Calculated properties

crystal & system & method & remark & energy of the heaped or upright form less the flat-lying form [eV] \\
\hline
3-atom copper nucleus on the clean TiC(100) surface & unreacted adsorbed state & r2SCAN+rVV10 & this method missed its lab check & 0.37 \\
a 4-atom Sb cluster on TiN(111), with a full layer of NH in the places of the next N & unreacted with the surface & RPBE & the same calculation in r2SCAN+rVV10 missed its lab check; an idealized termination & -1.45 \\
bismuth cluster containing 3 atoms, supported on tungsten(110) & unreacted adsorbed state & DFT-PBEsol & the same calculation in r2SCAN+rVV10 missed its lab check & 3.26 \\
Al_6 adsorbed on the (2×2) O(hcp)/Ru(0001) surface at 0.25 ML O coverage & unreacted adsorbed state & DFT-PBEsol & the same calculation in r2SCAN+rVV10 missed its lab check; a larger cell may hold a lower, longer shape; rests on an intact structure that is metastable against reacting with the surface & 1.22 \\
clean m-HfO2(-111) surface with an adsorbed Bi_5 cluster & unreacted adsorbed state & rev-vdW-DF2 & the same calculation in r2SCAN+rVV10 missed its lab check & -0.46 \\
Ni_3 on α-cristobalite SiO2(101) with 4.9 F/nm² & unreacted adsorbed state & DFT-PBEsol & the same calculation in r2SCAN+rVV10 missed its lab check; an atom lies within the surface; rests on an intact structure that is metastable against reacting with the surface & -0.12 \\
Ni_3 on monolayer h-BN & unreacted adsorbed state & DFT-PBEsol & the same calculation in r2SCAN+rVV10 missed its lab check & -0.57 \\
3-atom Cu cluster on the bare α-MoO3(010) surface & unreacted adsorbed state & r2SCAN+rVV10 & this method missed its lab check; may include a change of the surface itself & 0.50 \\